the gas-phase dissociation ZnEt(NMe2)⁺ → Zn(NMe2)⁺ + C2H5 by ωB97M-V//ωB97X-D3(BJ) (remark: not checked against measurements; a structure keeps a stray imaginary mode) -> E_diss at 0 K 2.98 eV
the reaction Rh(acac)(cod)* → Rh(cyclo[CH2CH2CHCHCH2CHCHCH])(acac)* + H* on Rh(111) precovered with 1.3 acac per nm², 1.57 nm² cell, acac: acetylacetonate, cod: 1,5-cyclooctadiene by harmonic transition-state theory on optB88-vdW//rev-vdW-DF2 (remark: the same calculation in rev-vdW-DF2 missed its lab check on clean surfaces' barriers; may be too fast, as any rise to the separated fragments isn't counted) -> log10(k1/s⁻¹), forward step, T = 200 °C 4.2, log10(k1/s⁻¹), forward step, T = 300 °C 5.7, log10(k1/s⁻¹), forward step, T = 400 °C 6.8